First-principles data

## ZrHfO₄ in #7, H-vacancy pair (Hᵢ–V_O), polar orthorhombic phase, Hf and Zr in alternate (001) planes, charge -3, at a 3-fold site of O, C1 symmetry
HSE06 at r²SCAN's lattice results
smallest bond length r(H–Zr) at the defect centre (96-site cell, one-point Brillouin-zone sampling): 1.976 Å

## monoclinic ZrO2 in P21/c, Al on Zr's site next to interstitial H, charge -2, C1 symmetry
PBEsol at r²SCAN's lattice results
smallest bond length r(H–Zr) at the defect centre (72-site cell, one-point Brillouin-zone sampling): 1.975 Å
average distance between the defect Al and its 4 neighbouring O atoms in a supercell of 72 lattice sites sampled at a single k-point: 1.910 Å

## ZrSiO4 in I41/amd, vacancy of O next to interstitial H, charge -1, C1 symmetry
DFT-r2SCAN results
shortest H–Zr bond length at the defect: 1.931 Å
total spin moment m_spin: 0 μB